First-principles data

With r2SCAN with a full core hole, we obtain for an O atom (neighbours Zn at 1.87 Å (which has 4 O), Zn at 1.97 Å (4 O), Zn at 2.03 Å (4 O), In at 2.23 Å (5 O); 3.72 Å from the defect) at an O vacancy (charge +2; the missing O was bonded to 1 In and 3 Zn; nearest metals Zn at 2.0 Å, Zn at 2.0 Å, In at 2.4 Å, Zn at 2.5 Å and Zn at 2.9 Å) in amorphous In-Ga-Zn oxide (In:Ga:Zn = 1:3:6) (remark: such values missed their lab check; a learned potential made the glass) a chemical shift of the O K absorption edge onset vs. the same atom with the defect absent of 0.19 eV and a centre-of-gravity shift of the O K-edge absorption spectrum with respect to the same atom in the defect-free cell of 0.02 eV.
Calculations on an O atom (bonded to 1 In and 2 Ga at 1.84 to 2.19 Å) in amorphous In-Ga-Zn oxide (In:Ga:Zn = 1:4:1) (defect-free, quenched sample 8) with LAK on r2SCAN geometries (remark: such values missed their lab check; a learned potential made the glass) yield a ¹⁷O QCC (C_Q) of 4.95 MHz.
With HSE06, we obtain for P on Si's site next to Sc on Si's site in 4H-SiC (P63mc) (in its lowest form at each charge) (remark: not checked against measurements) a relaxation volume in charge state 0 of 6.9 Å3, a biaxial strain coefficient of the formation energy, (001) plane, tensile strain positive, charge state q = 0 of -241 meV/%, a strain derivative of the defect formation energy for uniaxial stress along [100] (tensile strain positive), charge state 0, minimum over defect orientations of -119 meV/% and a rate of change of the formation energy with uniaxial-stress tensile strain along [100], q = 0, highest value over orientations of -82 meV/%.
Calculations on an adatom of Cl on the S face on free-standing monolayer WSSe (Janus 2H) with dielectric-dependent range-separated hybrid r2SCAN (remark: such values missed their lab check) yield a (+/0) CTL above the VBM of 0.61 eV, a (+/0) CTL below the CBM of 2.16 eV, an ε(+1/0) vs. vacuum of -5.51 eV, a (0/-) CTL above the VBM of 1.64 eV, a (0/-) CTL below the CBM of 1.12 eV and an ε(0/-1) vs. vacuum of -4.47 eV.
Calculations on the aqueous cleavage of the Si-C bond of Si(OH)3-CH3 (a cluster model of a low-k organosilicate) by OH⁻ (4 further explicit waters, etchant at 1 mol/L, associative path) with LC-ωPBE-D3(BJ)/SMD//B3LYP-D4 (remark: this method missed its lab check; the change with temperature is unreliable; B3LYP-D4 and ωB97M-V disagree, so the saddle may be misplaced) yield a log₁₀(k_TST/s⁻¹) per bond (80 °C, [etchant] = 1 M) of -9.7.
With ωB97M-V//r2SCAN+rVV10, we obtain for SiH3(NMe2) adsorbed on AlN(10-10), with one OH on each top Al and one H on each top N (coverage 1.08 × 10¹⁴ cm⁻², molecular state) (remark: not checked against measurements; the surface is metastable, as it has a lower form) an adsorption energy E_ads (negative = exothermic) of -0.56 eV.
Calculations on Nb on Al's site in Ga7AlAs8 (F-43m) (an ordered alloy) with r2SCAN (remark: the spin is unsure) yield a number of unpaired electrons (q = +2) of 0.0, a number of unpaired electrons (q = +1) of 1, a number of unpaired electrons (q = 0) of 2, a Nb site-projected magnetic moment inside the PAW augmentation sphere, defect charge +1 of 0.73 μB and a Nb site-projected magnetic moment inside the PAW augmentation sphere, defect charge 0 of 1.31 μB.
With r2SCAN ΔSCF, we obtain for La_Al-Cl_O in alpha-Al₂O₃ (R3̄c) (charge +1, atom: Al with 5 O at 1.78 to 2.01 Å and 1 Cl at 2.14 Å, 2.1 Å from the defect) (remark: such values missed their lab check, which had only other elements) an Al 2p core-electron binding energy shift (ΔCEBE) relative to the pristine lattice of 0.37 eV, an initial-state component of the aluminum 2p XPS chemical shift, referenced to the defect-free host of 0.49 eV and a final-state term of the Al 2p CLS (referenced to the defect-free bulk) of -0.12 eV.
With harmonic transition-state theory on r2SCAN+rVV10//rev-vdW-DF2, we obtain for the reaction TiCpCl3* + Si* → TiCpCl2* + SiCl* on Si/Ti-terminated Ti5Si3(0001) (remark: the same calculation in rev-vdW-DF2 missed its lab check on barriers; run without spin, with rev-vdW-DF2's change with spin added; the program warned about an electronic state; an adsorbate's ring lies on the surface, and has nearly left its metal) a base-10 logarithm of the per-site reverse rate constant in s⁻¹ at 300 °C and unit coverages of -11.5.
Calculations on the reaction MoCl4* → MoCl3* + Cl* on Mo(110) precovered with 14.3 Al per nm² (1.12 nm² cell) with rev-vdW-DF2 (remark: this method missed its lab check on clean surfaces' barriers; it may split as it lands; further bonds break past the saddle) yield an Ea from the adsorbed reactant of 0.43 eV.
Calculations on gaseous CaI2 (name: calcium diiodide) with binary-encounter-Bethe (BEB) theory on G0W0 levels//ωB97X-D3(BJ) (remark: not checked against measurements) yield an electron-impact ionisation rate coefficient for Maxwellian electrons at kT = 2 eV of 1.2e-15 m³/s, an electron-impact ionisation rate coefficient for Maxwellian electrons at kT = 3 eV of 7.9e-15 m³/s, an electron-impact ionisation rate coefficient for Maxwellian electrons at kT = 5 eV of 4e-14 m³/s and an electron-impact ionisation rate coefficient for Maxwellian electrons at kT = 10 eV of 1.6e-13 m³/s.
With r2SCAN on r2SCAN+rVV10 geometries, we obtain for a surface O atom (bonded to 2 Zn, and to Mo of the adsorbate; 1.8 Å below the adsorbate-free surface's top heavy atom) beside intact adsorbed MoO2Cl2 on ZnO(101̄0) (wurtzite), fluorinated, 11.9 F per square nanometre (adsorbate coverage of 0.75 per nm²) (remark: the surface is metastable, as it has a lower form; partly dissociated, with a bond stretched by over 18%; at best metastable, as a reacted form is lower; a bond of the surface opens) a Bader atomic charge q(O) in the electronic ground state of -1.15 e and a Bader charge on O in the core-hole state, including the charge of the hole of -0.75 e.
Calculations on the V_Hf–Ar complex in HfN (Fm3̄m) (Ar surrounded by 6 N and 12 Hf, including the cost of creating the vacancy, relative to gas-phase Ar and pure elemental Hf) with RPBE on rescaled r2SCAN geometries (remark: not checked against measurements) yield a solution energy without ZPE correction of 7.18 eV and a solution energy E_sol with r²SCAN ZPE of 7.24 eV.
Calculations on the band of the S-H stretch of SH bonded to Ge and Hf (one mode per cell) at the reacting site after the step S-H* + HfCl4 → S-HfCl3* + HCl on germanium (100)-(2×1) surface with one SH group and one hydrogen atom per dimer and the groups lined up on one side of the row (supercell cross-section 1.3 nm²) with rev-vdW-DF2 (remark: the product may have lower forms) yield a harmonic vibrational wavenumber ν̃ of 2530 cm^-1.
Calculations on a substitutional chlorine impurity (Cl_O) in amorphous InGaZnO₄ prepared by melt quenching at 3 K/ps (O site with d(O–Ga) = 1.87 Å, d(O–Zn) = 2.06 Å, d(O–In) = 2.12 Å in the defect-free cell) with HSE06 (remark: a learned potential made the glass; not checked against measurements; one site in one model) yield a Fermi level, counted upwards from the conduction band minimum, at which the ion takes two electrons and parts into a neutral O vacancy and a distant ion (charge +1) of 0.69 eV.
Calculations on Ge–O bond cleavage in Ge(OGeH₃)(OH)₂-OGeH₃ (a cluster model of GeO₂) by HF₂⁻ in aqueous solution (3 extra explicit H2O, [etchant] = 1 M, associative pathway) with ωB97M-V/C-PCM//B3LYP-D4 (remark: this method missed its lab check) yield a ΔG of the reactant complex vs. separated reactants (25 °C) of 18.7 kJ/mol, a ΔG‡(TS1) vs. separated reactants (Ge–F formation, 25 °C) of 26.4 kJ/mol, a G_rel of the 1st intermediate (adduct, T = 25 °C, referenced to separated reactants) of 3.3 kJ/mol, a TS2 free energy referenced to the free reactants (H-transfer step, T = 25 °C) of 19.8 kJ/mol, a G_rel of intermediate 2 (adduct, 25 °C, reference: reactants at infinite separation) of 12.1 kJ/mol and a Gibbs energy ΔG of the Ge–O bond-breaking transition state TS3 at 25 °C referenced to infinitely separated reactants of 27.9 kJ/mol.